Simulation summary

Within r²SCAN+rVV10 on rescaled rev-vdW-DF2 geometries, the atomic F adsorbate on the Ir(111) slab (1.7 F atoms/nm², most stable site) (remark: the same calculation in rev-vdW-DF2 missed its lab check on pure metals) is found to have an adsorption energy (F taken from gaseous HF minus ½ H2, negative if exothermic) of 0.16 eV.
Bis(ethylcyclopentadienyl)ruthenium adsorbed on a full inhibitor layer of (dimethylamino)trimethylsilane (bound by SiMe3(NMe2) + H* → SiC3H9* + C2H7N; 3.4 per nm²), less one molecule per cell, on Si(100)-(2×1), with one OH and one H on each dimer, and every OH on the same side of the row (1.18 nm² cell) was studied in r²SCAN+rVV10 (remark: not checked against measurements), where its adsorption energy of the intact molecule, negative when bound equals -0.93 eV.
Within DFT-PBEsol, randomly placed Si vacancies in TiSi2 in Fddd (11.9 per 100 lattice sites, or 18% of the Si sites) (remark: the lattice partly rebuilt itself on relaxing; a cell changed shape, which a film might not allow; not fully relaxed) is found to have a typical dNN(Ti–Ti) of 2.95 angstrom, a typical nearest-neighbor distance from Ti to Si of 2.51 angstrom and a typical dNN(Si–Si) of 2.47 angstrom.
Within r²SCAN on r²SCAN+rVV10 geometries, a Pt atom (bonded to 5 C, and to O of the surface) of intact adsorbed Pt(MeCp)Me3 on O-precovered Ru(0001) (0.25 ML, hcp sites, 2×2) (coverage 0.99 per nm²) (remark: partly dissociated, with a bond stretched by over 18%) is found to have a Bader charge on Pt in the ground state of 0.50 e, a Q_Bader of Pt (final state, incl. core-hole charge) of 0.44 e and a Bader electrons gained by the adsorbate upon core-hole creation (overestimates the charge transfer) of 0.89.